Simulation summary

Calculations on PtTe₂ (No. 164) with r2SCAN+D4 yield a shear modulus of 34 GPa and a Young's modulus of 84 GPa.